InGaZnO4 quenched into the amorphous state at 3 K ps⁻¹, O atom (bonded to 1 In, 1 Ga and 1 Zn; 3.92 Å from the defect) at an O vacancy (charge 0; the missing O was bonded to 2 Ga and 1 Zn; nearest metals Ga at 1.4 Å, Zn at 1.4 Å, Ga at 2.1 Å, Zn at 3.5 Å and Zn at 3.6 Å); DFT (r2SCAN) (remark: such values missed their lab check; a learned potential made the glass); ¹⁷O quadrupolar coupling constant C_Q 5.28 MHz; EFG tensor asymmetry 0.21